First-principles data

formula  space group  system  theory  remark  result
MgSc2Mn  P4/mmm  (110) surface, 4.5 Å film  PBEsol  -  electronic DOS in a window of about ±0.2 eV centered on the Fermi energy 1.199 states/eV per atom; spin polarization near the Fermi level -6.78 %; max. atomic spin moment ms 2.338 Bohr magnetons
CuNb2O6  -  (100) film, about 11 Å thick (on the ordered crystal's own axes)  HISS  not the ground state  theoretical band-gap energy 4.10 eV
tetragonal WFeO₄Cl  P4/nmm, tetragonal  -  PBEsol+U  not the ground state  max. atomic spin moment ms 4.344 Bohr magnetons
Nb5WMn4  P4/mmm  (101) surface, 12.0 Å film  r2SCAN  -  electronic DOS in a window of about ±0.2 eV centered on the Fermi energy 0.579 states/eV per atom; spin polarization near the Fermi level 2.38 %; max. atomic spin moment ms 4.138 Bohr magnetons
CsCaMnCl6  C2  (100) surface, 6.9 Å film  r2SCAN  -  surface energy 0.15 J/m²
W4MoS6Te4  Cm  sheet, 2 layers  LDA  -  hole effective mass mh* harmonically averaged over directions 1.941 m0
monoclinic ordered Sn₀.₅Ge₀.₅O₂  C2/m, monoclinic  (0 0 1)-oriented surface, 7.4 Å film  HSE06  -  ionization potential (IP) 9.47 eV
orthorhombic Ta₂Zr₂Mg₅  Immm, orthorhombic  -  r2SCAN  -  electronic DOS in a window of about ±0.4 eV centered on the Fermi energy 0.623 states/eV per atom; arithmetic mean of the Voigt and Reuss shear moduli 43.79 GPa; Young's modulus (Voigt–Reuss–Hill average) 107.9 GPa; mixing energy relative to Mg₅Zr₄ and Mg₅Ta₄ in the I4/mmm structure 28.93 meV atom⁻¹; polycrystalline Poisson's ratio ν (Hill average) 0.232; longitudinal sound velocity vl (polycrystalline) 4.670 km/s
orthorhombic SnTiPbBaO₆  Pmmm, orthorhombic  -  PBEsol  -  K0 171 GPa
cubic W₄BaO₁₂  Im3̄m, cubic  titanium at the tungsten position, 1 in 8  PBEsol  -  electronic DOS in a window of about ±0.4 eV centered on the Fermi energy 0.118 states/eV per atom
cubic GaPdY₂  Fm3̄m, cubic  neutral palladium monovacancy, 32-atom cell  HISS  -  electronic DOS in a window of about ±0.4 eV centered on the Fermi energy 0.441 states/eV per atom
orthorhombic Al₂CuRh  Cmme, orthorhombic  -  LDA  -  electronic DOS in a window of about ±0.4 eV centered on the Fermi energy 0.116 states/eV per atom